L12 Pt3Al, +1.6% isotropic strain within the (001) plane; r²SCAN+rVV10; density of states within about 0.2 eV of the Fermi level 0.664 states/eV per atom; mean Fermi velocity 3.904 10⁵ m/s
Li4HgGeO4 [C2/m, No. 12], external pressure of 12 GPa; SCAN (remark: doubtful); density of states within about 0.2 eV of the Fermi level 0.116 states/eV per atom
MgTaO3 [Pm-3m, No. 221]; SCAN; density of states within about 0.2 eV of the Fermi level 0.286 states/eV per atom
CaLu2ZrCu4 [R-3m, No. 166], +1.5% uniaxial strain parallel to [0001]; DFT (PBEsol); density of states within about 0.2 eV of the Fermi level 0.756 states/eV per atom